| Crystal | Case | Functional | Remark | Result |
|---|---|---|---|---|
| otherwise H-covered 4H-SiC(000-1) | reaction C2H4(g) → C2H4* (addition to dangling bonds; one C atom bonds to each site) at two neighbouring top atoms (bare C and bare C), 0.98 nm² surface cell | rev-vdW-DF2//r2SCAN+rVV10 | r2SCAN+rVV10 missed its lab check on barriers; a spin crossing wasn't calculated; a structure isn't fully relaxed; its electronic state is in doubt | Ea from the adsorbed state -0.09 eV; Ea,overall (largest energy increase from any state to a later one) 0.00 eV |
| amorphous SiO2 with an areal OH density of 4.1 groups/nm² | reaction O-H* + (O)2WF4* → (O)3WF3* + HF (later ligand exchange; following O-H* + WF6 → O-WF5* + HF and then O-H* + O-WF5* → (O)2WF4* + HF; the grafted W is bonded to two O of the surface), 1.45 nm² surface cell | HSE06-D3(BJ)//r2SCAN+rVV10 | r2SCAN+rVV10 missed its lab check on barriers; a higher saddle may lie on the way; may be largely strain; one patch of a glass that a learned potential made | activation barrier 2.14 eV; activation energy of the reverse reaction starting from the adsorbed products 0.09 eV |